Calculated properties

Within r²SCAN+U, Pu$_6$VO$_{12}$ [P$\bar{1}$] is found to have a plasma energy of 0.29 eV, an RMS Fermi velocity of 0.34 ×10⁵ m/s, a resistivity–mean free path product (ρλ) of 216 ×10⁻¹⁶ Ω m², a lowest free-carrier plasma energy of 0.19 eV, a largest intraband plasma frequency of 0.39 eV and a ρ × λ (best axis) of 136 ×10⁻¹⁶ Ω m². ZrTaMo [Imma] was studied in r²SCAN, where its plasma energy equals 4.32 eV, its RMS Fermi velocity equals 3.65 ×10⁵ m/s, its resistivity–mean free path product (ρλ) equals 10.8 ×10⁻¹⁶ Ω m², its lowest free-carrier plasma energy equals 3.80 eV, its largest intraband plasma frequency equals 5.11 eV and its ρ × λ (best axis) equals 8.34 ×10⁻¹⁶ Ω m². Within r²SCAN, RuV$_4$S$_8$ [P6$_3$/mmc] is found to have a plasma energy of 1.21 eV, an RMS Fermi velocity of 1.98 ×10⁵ m/s, a resistivity–mean free path product (ρλ) of 71.1 ×10⁻¹⁶ Ω m², a lowest free-carrier plasma energy of 0.93 eV, a largest intraband plasma frequency of 1.63 eV and a ρ × λ (best axis) of 45.8 ×10⁻¹⁶ Ω m². Within r²SCAN, La$_3$Pt$_4$Ge$_4$ [Immm] is found to have a plasma energy of 3.54 eV, an RMS Fermi velocity of 4.25 ×10⁵ m/s, a resistivity–mean free path product (ρλ) of 17.7 ×10⁻¹⁶ Ω m², a lowest free-carrier plasma energy of 3.07 eV, a largest intraband plasma frequency of 3.97 eV and a ρ × λ (best axis) of 13.7 ×10⁻¹⁶ Ω m². PtRhTe$_2$ [R3m] was studied in r²SCAN+rVV10, where its plasma energy equals 5.98 eV, its RMS Fermi velocity equals 7.59 ×10⁵ m/s, its resistivity–mean free path product (ρλ) equals 10.8 ×10⁻¹⁶ Ω m², its lowest free-carrier plasma energy equals 4.32 eV, its largest intraband plasma frequency equals 6.65 eV and its ρ × λ (best axis) equals 8.90 ×10⁻¹⁶ Ω m². LaPt$_2$In$_7$ [I4/mmm] was studied in r²SCAN, where its plasma energy equals 5.07 eV, its RMS Fermi velocity equals 8.75 ×10⁵ m/s, its resistivity–mean free path product (ρλ) equals 17.7 ×10⁻¹⁶ Ω m², its lowest free-carrier plasma energy equals 3.91 eV, its largest intraband plasma frequency equals 5.56 eV and its ρ × λ (best axis) equals 15.0 ×10⁻¹⁶ Ω m². Within r²SCAN, Fe$_6$AlSi [P4/mmm] is found to have a plasma energy of 3.86 eV, an RMS Fermi velocity of 3.87 ×10⁵ m/s, a resistivity–mean free path product (ρλ) of 14.4 ×10⁻¹⁶ Ω m², a lowest free-carrier plasma energy of 3.84 eV, a largest intraband plasma frequency of 3.88 eV and a ρ × λ (best axis) of 14.1 ×10⁻¹⁶ Ω m². Within r²SCAN, MgGa$_2$ [P6/mmm] is found to have a plasma energy of 9.71 eV, an RMS Fermi velocity of 14.8 ×10⁵ m/s, a resistivity–mean free path product (ρλ) of 7.98 ×10⁻¹⁶ Ω m², a lowest free-carrier plasma energy of 9.59 eV, a largest intraband plasma frequency of 9.94 eV and a ρ × λ (best axis) of 7.63 ×10⁻¹⁶ Ω m². La$_2$MgIn$_5$ [I4/mmm] was studied in r²SCAN, where its plasma energy equals 4.62 eV, its RMS Fermi velocity equals 7.15 ×10⁵ m/s, its resistivity–mean free path product (ρλ) equals 17.8 ×10⁻¹⁶ Ω m², its lowest free-carrier plasma energy equals 4.46 eV, its largest intraband plasma frequency equals 4.70 eV and its ρ × λ (best axis) equals 17.1 ×10⁻¹⁶ Ω m². Within r²SCAN, rhombohedral trinickel diselenide [R32] is found to have a plasma energy of 3.28 eV, an RMS Fermi velocity of 3.71 ×10⁵ m/s, a resistivity–mean free path product (ρλ) of 18.3 ×10⁻¹⁶ Ω m², a lowest free-carrier plasma energy of 3.27 eV, a largest intraband plasma frequency of 3.29 eV and a ρ × λ (best axis) of 18.2 ×10⁻¹⁶ Ω m². Ca$_3$Au$_5$Ga$_6$ [Pmmn] was studied in r²SCAN, where its plasma energy equals 4.07 eV, its RMS Fermi velocity equals 5.99 ×10⁵ m/s, its resistivity–mean free path product (ρλ) equals 19.1 ×10⁻¹⁶ Ω m², its lowest free-carrier plasma energy equals 2.95 eV, its largest intraband plasma frequency equals 5.29 eV and its ρ × λ (best axis) equals 11.6 ×10⁻¹⁶ Ω m². Rb$_3$TlCe$_3$Se$_8$ [R$\bar{3}$m] was studied in r²SCAN+rVV10, where its plasma energy equals 0.99 eV, its RMS Fermi velocity equals 0.87 ×10⁵ m/s, its resistivity–mean free path product (ρλ) equals 151 ×10⁻¹⁶ Ω m², its lowest free-carrier plasma energy equals 0.17 eV, its largest intraband plasma frequency equals 1.21 eV and its ρ × λ (best axis) equals 102 ×10⁻¹⁶ Ω m². Y$_3$BBi [Cmmm] was studied in r²SCAN+rVV10, where its plasma energy equals 2.18 eV, its RMS Fermi velocity equals 3.34 ×10⁵ m/s, its resistivity–mean free path product (ρλ) equals 36.5 ×10⁻¹⁶ Ω m², its lowest free-carrier plasma energy equals 2.03 eV, its largest intraband plasma frequency equals 2.42 eV and its ρ × λ (best axis) equals 29.5 ×10⁻¹⁶ Ω m². Within r²SCAN, Ba$_2$Pd$_4$SnSb$_3$ [P$\bar{4}$m2] is found to have a plasma energy of 4.19 eV, an RMS Fermi velocity of 5.79 ×10⁵ m/s, a resistivity–mean free path product (ρλ) of 16.8 ×10⁻¹⁶ Ω m², a lowest free-carrier plasma energy of 2.51 eV, a largest intraband plasma frequency of 4.81 eV and a ρ × λ (best axis) of 13.0 ×10⁻¹⁶ Ω m². HfRuGa5 [P4/mmm] was studied in r²SCAN, where its plasma energy equals 5.46 eV, its RMS Fermi velocity equals 7.21 ×10⁵ m/s, its resistivity–mean free path product (ρλ) equals 12.4 ×10⁻¹⁶ Ω m², its lowest free-carrier plasma energy equals 4.71 eV, its largest intraband plasma frequency equals 5.80 eV and its ρ × λ (best axis) equals 10.9 ×10⁻¹⁶ Ω m². CaCu$_5$ [R32] was studied in r²SCAN, where its plasma energy equals 4.53 eV, its RMS Fermi velocity equals 5.94 ×10⁵ m/s, its resistivity–mean free path product (ρλ) equals 15.2 ×10⁻¹⁶ Ω m², its lowest free-carrier plasma energy equals 3.78 eV, its largest intraband plasma frequency equals 4.86 eV and its ρ × λ (best axis) equals 13.9 ×10⁻¹⁶ Ω m². CrSbS$_2$ [R$\bar{3}$m] was studied in r²SCAN, where its plasma energy equals 4.92 eV, its RMS Fermi velocity equals 11.4 ×10⁵ m/s, its resistivity–mean free path product (ρλ) equals 23.3 ×10⁻¹⁶ Ω m², its lowest free-carrier plasma energy equals 1.11 eV, its largest intraband plasma frequency equals 5.98 eV and its ρ × λ (best axis) equals 15.8 ×10⁻¹⁶ Ω m². Within r²SCAN, Ba2Pt4Zn5 [Fmmm] is found to have a plasma energy of 3.03 eV, an RMS Fermi velocity of 5.23 ×10⁵ m/s, a resistivity–mean free path product (ρλ) of 32.3 ×10⁻¹⁶ Ω m², a lowest free-carrier plasma energy of 2.09 eV, a largest intraband plasma frequency of 4.22 eV and a ρ × λ (best axis) of 18.5 ×10⁻¹⁶ Ω m². BaAuVTe$_3$ [P2$_1$/m] was studied in r²SCAN+rVV10, where its plasma energy equals 1.48 eV, its RMS Fermi velocity equals 2.69 ×10⁵ m/s, its resistivity–mean free path product (ρλ) equals 71.5 ×10⁻¹⁶ Ω m², its lowest free-carrier plasma energy equals 0.50 eV, its largest intraband plasma frequency equals 2.42 eV and its ρ × λ (best axis) equals 28.8 ×10⁻¹⁶ Ω m². Ag$_7$Ga$_3$ [C2/m] was studied in r²SCAN, where its plasma energy equals 6.92 eV, its RMS Fermi velocity equals 10.1 ×10⁵ m/s, its resistivity–mean free path product (ρλ) equals 11.0 ×10⁻¹⁶ Ω m², its lowest free-carrier plasma energy equals 6.14 eV, its largest intraband plasma frequency equals 7.32 eV and its ρ × λ (best axis) equals 9.84 ×10⁻¹⁶ Ω m². Within r²SCAN+rVV10, La$_8$Ge$_3$PTe$_4$ [R$\bar{3}$m] is found to have a plasma energy of 2.33 eV, an RMS Fermi velocity of 5.62 ×10⁵ m/s, a resistivity–mean free path product (ρλ) of 51.3 ×10⁻¹⁶ Ω m², a lowest free-carrier plasma energy of 2.23 eV, a largest intraband plasma frequency of 2.37 eV and a ρ × λ (best axis) of 49.8 ×10⁻¹⁶ Ω m². Sr2PdGe2 [C2/m] was studied in r²SCAN, where its plasma energy equals 2.65 eV, its RMS Fermi velocity equals 3.70 ×10⁵ m/s, its resistivity–mean free path product (ρλ) equals 29.3 ×10⁻¹⁶ Ω m², its lowest free-carrier plasma energy equals 1.12 eV, its largest intraband plasma frequency equals 3.47 eV and its ρ × λ (best axis) equals 18.0 ×10⁻¹⁶ Ω m². CoZn$_2$Ga [Pmmn] was studied in r²SCAN, where its plasma energy equals 3.34 eV, its RMS Fermi velocity equals 3.65 ×10⁵ m/s, its resistivity–mean free path product (ρλ) equals 17.2 ×10⁻¹⁶ Ω m², its lowest free-carrier plasma energy equals 2.90 eV, its largest intraband plasma frequency equals 3.94 eV and its ρ × λ (best axis) equals 12.9 ×10⁻¹⁶ Ω m². Y$_2$AgAu [P4/mmm] was studied in r²SCAN, where its plasma energy equals 5.09 eV, its RMS Fermi velocity equals 6.53 ×10⁵ m/s, its resistivity–mean free path product (ρλ) equals 12.7 ×10⁻¹⁶ Ω m², its lowest free-carrier plasma energy equals 4.95 eV, its largest intraband plasma frequency equals 5.16 eV and its ρ × λ (best axis) equals 12.5 ×10⁻¹⁶ Ω m².